Calculated properties

When the band of the wag of SiH2 bonded to I and O (mixed with the bend of OH bonded to Si; one mode per cell) at the reacting site after the step O-H* + SiH2I2 → O-SiH2I* + HI on hydroxylated α-cristobalite SiO2(101) (single silanols, 4.9 OH/nm²) (cell area 1.6 nm²) is calculated with DFT (PBEsol) (remark: not checked against measurements; the product may have lower forms), the infrared intensity (per cell, field normal to the surface) is 61 km/mol.